Computed values

K<sub>2</sub>PdCu<sub>2</sub>Cl<sub>8</sub> (C2/m) was studied in PET-OMat-S (machine-learned potential), where its ΔH<sub>f</sub> equals -1.11 eV/atom.